Simulation summary

ordered ScTa0.5Nb0.5O4 (P2), P2 ordering, 50% unlike pairs; r²SCAN; unit-cell parameter a: 4.736 Å; unit cell dimension b: 5.754 Å; c lattice constant: 5.170 Å; density: 5.796 g/cm^3; mean distance to the closest neighbouring atom: 1.995 Å
InGaSb2 (P3m1), -2% biaxial strain in the (0001) plane; rSCAN; cell volume per atom: 31.2 Å^3/atom
ordered Na0.5Li0.5TaO3 (R32); HSE; calculated VBM–CBM gap: 4.44 eV
LiBaBi (P-6m2); PET-MAD-S 1.6 (machine-learned potential); minimum optical phonon frequency ω_min at the Γ point (imaginary modes negative): 69.30 cm-1
CdSrNF (R3m); SevenNet-0 (machine-learned potential) (remark: doubtful: it relaxed to a cell whose proportions differ from the given one's by over 8%); C44: 3.83 GPa; Hill-averaged Poisson ratio: 0.321
ordered Si0.5Ge0.5 (Pm), -1.6% axial strain in the [010] direction; GGA-PBE; cell volume per atom: 21.8 Å^3/atom
TiSn2S4Se2 (P-3m1); PET-MAD-S 1.6+D3(BJ) (machine-learned potential); E_form: -0.83 eV per atom
LiBiGe2O6 (P4/mmm); GGA-PBE; shear modulus (VRH average): 92.17 GPa; Hill-averaged Young's modulus: 234.7 GPa; C11: 282.3 GPa; C12: 102.9 GPa; C13: 130.4 GPa
Hf2CoPt3Si4 (P-4m2); GGA-PBE; cell volume per atom: 15.4 Å^3/atom
Zr4PdPt3Si4 (Pm); GGA-PBE; ⟨dNN⟩ (Pd site, 4-fold coordination): 2.524 Å
Pb3Si5 (P1), with the lattice vectors of Sn3Si5; GGA-PBEsol; near-Fermi-level density of states (DOS, window half-width ≈ 0.2 eV): 0.469 states/eV per atom
nickel (I4/mmm), external pressure of 4 GPa; LDA; unit-cell parameter a: 2.848 Å; c lattice constant: 2.459 Å; density: 9.771 g/cm^3; mean distance to the closest neighbouring atom: 2.360 Å; shortest Ni nearest-neighbour distance: 2.360 Å; distance from nickel to the furthest atom in its first coordination sphere: 2.459 Å; vs observed: Ni (fcc, Fm-3m) at ambient pressure: density 8.9 g/cm³ (298 K)
ordered InP0.4As0.6 (Imm2); GGA-PBEsol; E_form: -0.19 eV per atom
Al3P2As (P3m1); LDA; cell volume per atom: 20.8 Å^3/atom
YLaTa2O8 (C2); WC; calculated min. direct gap: 4.133 eV
Ag3Sb (P-6m2), +2% equibiaxial strain in (0001); GGA-PBEsol; unit-cell parameter a: 3.128 Å; c lattice constant: 9.242 Å; density: 9.446 g/cm^3; mean distance to the closest neighbouring atom: 2.879 Å; shortest Ag nearest-neighbour distance: 2.825 Å; distance from silver to the furthest atom in its first coordination sphere: 3.128 Å; vs observed: unstrained Ag3Sb (dyscrasite): density 9.74 g/cm³ (given as specific gravity)
indium(III) chloride, 2D slab, with the lattice vectors of InBr3; PET-OMAD-S (machine-learned potential); minimum optical phonon frequency ω_min at the Γ point (imaginary modes negative): 64.15 cm-1
SbBAs2 (P-3m1); rev-vdW-DF2; density: 5.981 g/cm^3; mean distance to the closest neighbouring atom: 2.321 Å; unit-cell parameter a: 3.593 Å; c lattice constant: 14.03 Å; ⟨dNN⟩ (As site, 3-fold coordination): 2.436 Å
Na2AuP (Cmcm), +0.5% uniaxial strain along [001]; GW (G0W0 from PBE); calculated min. direct gap: 0.580 eV
ordered Ga0.8Al0.2P0.8As0.2 (Imm2); PW91; electron effective mass m*: 0.32 m0
PbSrSn2O6 (P-6m2), external pressure of 3 GPa; r²SCAN; cell volume per atom: 14.7 Å^3/atom
HfVO4 (Pmn21); revTPSS (remark: doubtful: differences from other cells or methods may come from unequal k-meshes, smearings or other settings); spin polarization near the Fermi level: 95.74 %
Mg2ZrSiO6 (R3), on the lattice of Mg2TiSiO6; r²SCAN (remark: doubtful); harmonic mean of the directional hole effective masses: 2.416 m0
ordered W0.5Mo0.5SSe, 2D slab, +0.75% in-plane biaxial strain; GFN1-xTB (tight binding); calculated VBM–CBM gap: 1.59 eV